Calculated properties

Calculations on a single Mg atom adsorbed at an A-type, square-microfaceted step of Pd(111) with transition-state theory on r²SCAN+rVV10 with PBEsol's prefactor (remark: this method missed its lab check on barriers; the slab's magnetism may be an artefact) yield a k$_{terrace}$ per path for hopping (T = 25 °C) of 1.4e+11 s⁻¹.

With transition-state theory on RPBE with PBEsol's prefactor, we obtain for a single Au adatom at a close-packed step of Nb(110) (remark: the same calculation in r2SCAN+rVV10 missed its lab check on barriers; the slab's magnetism may be an artefact) a k$_{terrace}$ per path for hopping (T = 25 °C) of 4e+06 s⁻¹, a k$_{terrace}$ per path for hopping (T = 100 °C) of 4.7e+07 s⁻¹, a k$_{terrace}$ per path for hopping (T = 250 °C) of 7.8e+08 s⁻¹ and a k$_{terrace}$ per path for hopping (T = 400 °C) of 3.7e+09 s⁻¹.